Computed values

Q: What does DFT (PBEsol) give for the tetragonal TaZn8(110) surface (I4/mmm) (11.6 Å film)?
A: The mean density of states in a window of roughly ±0.2 eV centred on EF is 0.366 states/eV per atom.